C2In2Nb3Ti in P3m1 was studied in DFT-r2SCAN, where its CIE L* equals 75, its CIE a* equals 0.00, its CIE 1976 b* coordinate equals -3 and its colour coordinate C* (CIELAB) equals 3.
C7H4Ag2O6S in P-1 was studied in r2SCAN+rVV10, where its mean net atomic charge of Ag from Bader analysis equals 0.72 e, its mean net atomic charge of H from Bader analysis equals 0.23 e, its mean net atomic charge of C from Bader analysis equals 0.30 e, its mean net atomic charge of O from Bader analysis equals -1.30 e and its mean net atomic charge of S from Bader analysis equals 3.38 e.
Within DFT-r2SCAN, HfZrTiNi3PdAs4 in Pm is found to have an electron occupation of the 3d subshell per nickel atom of 8.9, a Ni 3d-band center vs. E_F (occupied states) of -2.32 eV, an electron occupation of the 4d subshell per palladium atom of 9.1, a Pd 4d-band center vs. E_F (occupied states) of -4.01 eV, an electron occupation of the 4s subshell per arsenic atom of 1.6 and an As 4s-band center vs. E_F (occupied states) of -12.27 eV.
Within r2SCAN+rVV10, BiGa2Te4 in I4/m is found to have a density of states effective mass for electrons of 0.88 m_0, an electron effective density of states (Nc) at 300 K of 2.1e+19 cm^-3, a gap to the next-higher conduction band in the same spin channel of 1.30 eV, an effective mass of holes of 0.52 m_0, an effective hole mass for density of states calculations of 2.2 m_0 and an effective density of states in the valence band at 300 K of 8.3e+19 cm^-3.
Within DFT-HSE06, AlIn2S6Y in C2/c is found to have a calculated smallest direct band-gap energy E_g,dir of 2.92 eV and a calculated band-gap energy (incl. SOC) of 2.75 eV.
Within DFT-HSE06, Br2Li2O2 in C2/m is found to have a calculated smallest direct band-gap energy E_g,dir of 3.40 eV.
Within DFT-r2SCAN, Ga10La2Pd in I4/mmm is found to have a formation energy from the elements of -0.59 eV atom⁻¹.
Al6CoGa2 in P-62m was studied in DFT-r2SCAN, where its V_zz(Co) equals 2.77 ×10²¹ V/m², its asymmetry parameter η of the Co EFG tensor equals 0.00, its Co quadrupolar coupling constant C_Q (absolute value) equals 28.2 MHz, its highest Co NQR frequency equals 6.03 MHz, its V_zz(Ga) equals 6.70 ×10²¹ V/m² and its asymmetry parameter η of the Ga EFG tensor equals 0.00.